We ran r2SCAN meta-GGA on Hf2FeSi (space group Cmcm) and found that its net moment is 0.17 μB/atom.
When ZnVO3 (space group P-1) is calculated with r2SCAN+U, the elastic constant (C11) is 141 GPa, the elastic constant (C12) is 29.8 GPa, the elastic constant (C13) is 44.7 GPa, the elastic constant (C22) is 115 GPa, the elastic constant (C23) is 47.0 GPa and the elastic constant (C33) is 92.6 GPa.
We ran r2SCAN meta-GGA on gallium titanium vanadium selenide (GaTiV3Se8) (space group No. 160) and found that its bulk modulus is 61 GPa.
When Ba4CuZn (space group P4/mmm) is calculated with r2SCAN+rVV10, the magnetisation is 0.034 T and the spin polarisation at Fermi level is 4 %.
When Zn2B2O5 (space group No. 2) is calculated with r2SCAN meta-GGA, the distance to the next valence band is 0.00 eV.
When lanthanum aluminum titanium sulfide (La3AlTiS7) (space group No. 173) is calculated with r2SCAN meta-GGA, the elastic constant (C11) is 95.3 GPa, the elastic constant (C12) is 37.4 GPa, the elastic constant (C13) is 44.7 GPa, the elastic constant (C33) is 88.5 GPa and the elastic constant (C44) is 37.0 GPa.
We ran r2SCAN+rVV10 shifted to the HSE06 gap on Sr4GeAs4 (space group P-43n) and found that its direct absorption at 589 nm is 9.6 per μm and its efficiency of an ideal solar cell 0.5 μm thick by direct absorption is 22.0 %.
We ran r2SCAN meta-GGA on niobium indium tin carbide (Nb4InSnC2) (space group No. 187) and found that its mean Bader charge (Nb) is 1.25 e, its mean Bader charge (In) is -0.55 e, its mean Bader charge (Sn) is -0.66 e and its mean Bader charge (C) is -1.89 e.